First-principles data

reaction Rh(EtCp)(chd)* → Rh(chd)* + (EtCp)* on Rh(111) precovered with 10.2 H per nm², 1.57 nm² cell, chd: 1,3-cyclohexadiene / rev-vdW-DF2 (remark: this method missed its lab check on clean surfaces' barriers; DFT didn't follow the whole path; the saddle is mainly another motion than the bond's breaking) / reaction barrier measured from the adsorbed reactant: 0.54 eV
the reaction (CH3)2NNH2* → CH3N(CH2)NH2* + H* on Ru(0001) precovered with 1.3 dmpd per nm², 1.59 nm² cell, dmpd: 2,4-dimethylpentadienyl / r2SCAN+rVV10//rev-vdW-DF2 (remark: the same calculation in rev-vdW-DF2 missed its lab check on clean surfaces' barriers) / reaction barrier measured from the adsorbed reactant: 0.62 eV
*MoO2 → *MoO + *O on Mo(110) predosed with carbon to 7.1 atoms nm⁻², 1.12 nm² surface supercell / rev-vdW-DF2 (remark: this method missed its lab check on clean surfaces' barriers; the surface itself rearranges; the layer has a lower arrangement that the search missed; the search may have missed a lower arrangement of the layer; may include a further rebuilding of the surface) / reaction barrier measured from the adsorbed reactant: 1.33 eV
step Mo(OH)Cl4* → MoCl4* + OH* on the tetragonal polymorph of MoSi2, (110) facet, Mo/Si-terminated / rev-vdW-DF2 (remark: this method missed its lab check) / reaction barrier measured from the adsorbed reactant: 0.84 eV
elementary step SiHI3* → SiI3* + H* on the Si-terminated (210) surface of HfSi (cell with b < c < a) / optB88-vdW//rev-vdW-DF2 (remark: the same calculation in rev-vdW-DF2 missed its lab check; an adsorbate has partly split; it probably has a faster way to split; only an estimate, as no saddle converged; further bonds break past the saddle) / reaction barrier measured from the adsorbed reactant: 0.97 eV
reaction Cu(CH3CH(CH2)CH3)* → Cu(CH3C(CH2)CH3)* + H* on Al/Cu-terminated η2-CuAl(001) (axes b < c < a) / rev-vdW-DF2 (remark: this method missed its lab check; the barrier may be too low, as DFT didn't follow the whole path) / reaction barrier measured from the adsorbed reactant: 0.81 eV
reaction Al(CH3CH(CH2)CH3)(hfac)* → Al(hfac)* + CH3CH(CH2)CH3* on Al/Cu-terminated θ-CuAl2(101), hfac: hexafluoroacetylacetonate / RPBE//rev-vdW-DF2 / reaction barrier measured from the adsorbed reactant: 0.90 eV
dissociation of adsorbed CHNH into CNH* and H* on Al-terminated NiAl(100) / optB88-vdW//rev-vdW-DF2 (remark: the same calculation in rev-vdW-DF2 missed its lab check) / reaction barrier measured from the adsorbed reactant: 1.79 eV
chlorine loss from adsorbed Ti(CH3)Cl (Ti(CH3)Cl* → Ti(CH3)* + Cl*) on the Si/Ti-terminated C54-TiSi2(131) slab with bulk axes a < b < c / RPBE//rev-vdW-DF2 / reaction barrier measured from the adsorbed reactant: 1.29 eV
SiH3N(CH3)2* dissociation into SiH2N(CH3)2* and H* on Si-terminated TaSi2(10-12) with 17.7 preadsorbed Ta atoms per nm², 1.53 nm² surface supercell / RPBE//rev-vdW-DF2 (remark: an adsorbed state may be short-lived; it may split as it lands; the layer has a lower arrangement that the search missed) / reaction barrier measured from the adsorbed reactant: 0.29 eV
the reaction Al(CH3)2Cl* → Al(CH3)Cl* + CH3* on Al/Rh-terminated RhAl(110) precovered with 5.9 Cl per nm², 1.01 nm² cell / r2SCAN+rVV10//rev-vdW-DF2 (remark: the same calculation in rev-vdW-DF2 missed its lab check on clean surfaces' barriers; the layer rearranges into a higher form than its reference, and a lower one may exist; an adsorbed state may be short-lived; the barrier may be too high, as the path starts above the reactants' lowest state) / reaction barrier measured from the adsorbed reactant: 0.58 eV
CF3C(O)CC(CF3)O(ads) → CC(CF3)O(ads) + CF3CO(ads) on Ir(100) / optB88-vdW//rev-vdW-DF2 (remark: the same calculation in rev-vdW-DF2 missed its lab check) / reaction barrier measured from the adsorbed reactant: 0.95 eV
reaction HfCp2Cl2* → Hf(cyclo[CCHCHCHCH])CpCl2* + H* on Hf/N-terminated HfN(100) / RPBE//rev-vdW-DF2 (remark: the barrier may be too low, as DFT didn't follow the whole path) / reaction barrier measured from the adsorbed reactant: 0.71 eV / apparent activation barrier, referenced to the gas-phase reactant: 0.10 eV
the reaction Co(PF3)3* → Co(PF3)2* + PF3* on Co/Si-terminated CoSi2(110) / RPBE//rev-vdW-DF2 / reaction barrier measured from the adsorbed reactant: 0.87 eV
elementary step SiH2I2* → SiH2I* + I* on the Si-precovered (15.8 per nm²) Si-terminated PtSi(011) surface, axes b < a < c, 1.58 nm² surface supercell / RPBE//rev-vdW-DF2 (remark: the search may have missed a lower arrangement of the layer; the reactant is unbound in this method, so this means little) / reaction barrier measured from the adsorbed reactant: 0.34 eV
decomposition of chemisorbed or physisorbed CH3NC(CH3)NCH to surface-bound CH2NC(CH3)NCH and H on Al/Ru-terminated RuAl(110) / r2SCAN+rVV10//rev-vdW-DF2 (remark: the same calculation in rev-vdW-DF2 missed its lab check; the slab's lower magnetic state isn't used) / reaction barrier measured from the adsorbed reactant: 0.66 eV
Si2H6* → SiH3SiH2* + H* on NiSi2(111), Si-terminated, 7.8 CO nm⁻² precoverage, 1.15 nm² surface supercell / r2SCAN+rVV10//rev-vdW-DF2 (remark: the same calculation in rev-vdW-DF2 missed its lab check on clean surfaces' barriers; the surface itself rearranges; the layer rearranges into a lower form than its reference; the layer has a lower arrangement that the search missed; counts from the reactant's rearranged layer; the top may be too high, as its layer is in a higher form than the reactant's; the layer is metastable; only an estimate, as no saddle converged) / reaction barrier measured from the adsorbed reactant: 0.65 eV
reaction Si(CH3)3(N(C(CH3)(NCH3))(CH3))* → Si(CH3)2(N(C(CH3)(NCH3))(CH3))* + CH3* on Co(0001) / rev-vdW-DF2 (remark: this method missed its lab check) / reaction barrier measured from the adsorbed reactant: 0.78 eV / apparent activation barrier, referenced to the gas-phase reactant: -0.61 eV
reaction cyclo[C(CHC)CCHCHCH]* → cyclo[CCCHCHCH]* + CHC* on Al-terminated Ni2Al3(10-11) / r2SCAN+rVV10//rev-vdW-DF2 (remark: the same calculation in rev-vdW-DF2 missed its lab check) / reaction barrier measured from the adsorbed reactant: 1.61 eV
reaction Ni(dmap)2* → Ni(CH3N(CH3)CH2C(CH3)O)(dmap)* + H* on Ni/Si-terminated NiSi(111) precovered with 2.6 H per nm², 1.54 nm² cell, dmap: 1-dimethylamino-2-propoxide / optB88-vdW//rev-vdW-DF2 (remark: the same calculation in rev-vdW-DF2 missed its lab check on clean surfaces' barriers; the layer rearranges into a higher form than its reference, and a lower one may exist) / reaction barrier measured from the adsorbed reactant: 1.84 eV / apparent activation barrier, referenced to the gas-phase reactant: -2.30 eV